Y2Cu2Te (P-6m2), Ni substituting for Cu (site 2 of 2), 1 in 12; rVV10 (remark: doubtful: it includes the strain energy of another functional's geometry); substitution energy -0.34 eV
AgInSe2 (silver indium selenide), (11-20)-oriented slab, approximately 9 Å thick, indexed in the ordered unit cell, with S on the outermost Se sites; BEEF-vdW; electron affinity 5.06 eV
antiperovskite rubidium auride oxide, Zn incorporated on the Au sublattice (Zn_Au), 1 out of 7; r²SCAN+D3(BJ)-ATM (remark: doubtful: it includes the strain energy of another functional's geometry); substitution energy 1.73 eV
LaIrSn (P-62m), (10-10)-oriented surface, film 19.3 angstroms in thickness; MACE-MPA-0 (machine-learned potential); surface energy 1.02 J/m2
ZrMoS2Te2 (Cm); r²SCAN+rVV10; density of states within about 0.4 eV of the Fermi level 0.590 states/eV per atom
La3Pt4Ge4 (Immm); r²SCAN; density of states within about 0.4 eV of the Fermi level 0.605 states/eV per atom
NaSrAs (F-43m), neutral Na vacancy, 24-atom cell; r²SCAN+D4; net spin moment of the cell 1 μB; largest spin moment on one atom 0.091 μB
Li2PtH6 (lithium hexahydridoplatinate(IV)) (Fm-3m), (111)-oriented surface, film 15.3 angstroms in thickness; GGA-PBEsol; computed band gap 2.83 eV
α-cristobalite beryllium fluoride, (001)-oriented surface, film 6.6 angstroms in thickness; DFT-LDA (remark: doubtful: it includes the strain energy of another functional's geometry); surface energy 0.87 J/m2
TaNb2MoS8 (Pmm2), neutral Nb interstitial, 24-atom cell; r²SCAN+D3(BJ); largest shift of a host atom 0.149 Å
BaWN3 (P1), C incorporated on the N sublattice (C_N) (site 5 of 6), 1 out of 18; r²SCAN; net spin moment of the cell 1 μB; largest spin moment on one atom 0.166 μB
CuPN2 (I-42d), Cr substituting for P, 1 in 8; GGA-PBEsol; substitution energy 0.19 eV
Ba3Cu2O6 (I4/mmm), (101) surface, 3.8 Å film; GGA-PBEsol; surface energy 0.74 J/m2
Sc4CPb2 (I4/mmm); r²SCAN; volume 21.6 Å³/atom
Zr2TiMnS6 (R3), neutral Mn-on-Zr antisite (site 1 of 2), 30-atom cell; HSE (remark: doubtful); net spin moment of the cell 16 μB; largest spin moment on one atom 4.364 μB
LiNi14Au5 (I4/m); HSE (remark: doubtful: the run may have ended in a false, metastable or unconverged electronic or spin state); density of states within about 0.4 eV of the Fermi level 0.274 states/eV per atom; spin polarisation near the Fermi level -22.14 %; largest spin moment on one atom 0.940 μB
Ca2Ag3AuSi2S8 (P2); GGA-PBEsol; hole mass (harmonic mean over directions) 2.074 m_e; median energy of the optical transitions 4.987 eV
CaPd2GeSi (I4mm), Sn incorporated on the Si sublattice (Sn_Si), 1 out of 5; r²SCAN; lattice constant a 4.307 Å; lattice constant c 10.04 Å; mean distance from the doped site to its 5 nearest neighbours 2.660 Å; change in volume per atom 3.424 %
Hf3Ti2Ge3 (P6_3/mcm); optB88-vdW; density of states within about 0.4 eV of the Fermi level 0.556 states/eV per atom
YNiF5 (C2/c), (110)-oriented surface, film 10.1 angstroms in thickness; BEEF-vdW (remark: not the ground state); largest spin moment on one atom 1.707 μB
Ca4RhAu3 (R-3m); N12; density of states within about 0.2 eV of the Fermi level 0.479 states/eV per atom
Cu2ZnGeS2Te2 (Fmm2), neutral Zn-on-Ge antisite (Zn_Ge), 32-atom host supercell, chemical potentials taken from the elemental phases; WC (remark: doubtful: it includes the strain energy of another functional's geometry); formation energy -0.56 eV
Sc2ZnVO6 (P1), F incorporated on the O sublattice (F_O) (site 3 of 6), 1 out of 18; GW (G₀W₀@r²SCAN) (remark: doubtful); computed widest gap near the Fermi level 2.381 eV
KAgCO3 (Ibca), N substituting for O (4-fold site), 1 in 12; r²SCAN; net spin moment of the cell 1 μB; largest spin moment on one atom 0.416 μB